Simulation summary

According to r2SCAN, LuPa₂O₆ (space group No. 71) has a hyperbolic bandwidth of 0.36 eV and a ⟨ε2^inter⟩ (800–2500 nm) of 3.0.
At the r2SCAN level, ScCo2 (space group P63/mmc) shows a hyperbolic bandwidth of 0.00 eV and a ⟨ε2^inter⟩ (800–2500 nm) of 47.